formula	symmetry	system	theory	electron affinity [eV]
ordered Cd0.25Zn0.75Te (11-20) surface	#160	10.9-Å-thick slab	PBEsol+D3	3.59
NaLiZnSe2	C2/m	(110) surface, 11.4 Å film	GGA-PBEsol	3.19
Na4SnSe4 (001) surface	#114	10.9-Å-thick slab	r2SCAN meta-GGA	3.76
AuAsO3	C2/m	(100) surface, 4.8 Å film	HSE06 hybrid DFT	4.68